First-principles data

r²SCAN+rVV10 gives hexagonal Hf(10-11) on top of ε-GaSe(0001), fit 2 (remark: this method failed a lab check: work of separation) a work of separation of 1.53 J/m². r²SCAN+rVV10 predicts that body-centered tetragonal In(101) on top of rhombohedral CuGaO2(11-20) has a shortest distance across of 2.34 Å and an interface dipole of 0.0524 eV. r²SCAN+rVV10 with HSE06 band edges predicts that GeI2/GeH bilayer (remark: this method failed a lab check: barrier for holes) has a hole barrier from the lower sheet into the upper of 1.13 eV. r²SCAN+rVV10 with HSE06 band edges gives a rhombohedral B(10-11)/trigonal AlPO4(0001) heterostructure a valence offset (film less substrate) of 5.00 eV and a conduction offset (film less substrate) of -0.785 eV. r²SCAN+rVV10 with HSE06 band edges gives tetragonal BAsO4(100) with an α-MoGe2(100) overlayer (remark: this method failed a lab check: a barrier's change between two metals on one substrate) an electron barrier of 1.10 eV and a hole barrier of 5.65 eV. r²SCAN+rVV10 predicts that trigonal NiTe2(0001) on top of fcc Cu(111) has a work of separation of 1.63 J/m², a shortest distance across of 2.49 Å and a contact potential of -0.245 eV. r²SCAN+rVV10 gives cubic NiAl(110) on top of hexagonal NbN(10-10) a work of separation of 2.18 J/m², a shortest distance across of 1.91 Å and a contact potential of -0.721 eV. r²SCAN+rVV10 with HSE06 band edges gives tetragonal SrHCl(001) with a Td-WTe2(001) overlayer (remark: this method failed a lab check: a barrier's change between two metals on one substrate) an electron barrier of 2.64 eV and a hole barrier of 2.40 eV.